Computed values

According to r2SCAN meta-GGA, rhombohedral P2Sc2Se2TlZr (0001) (No. 166) has a work function of 3.21 eV.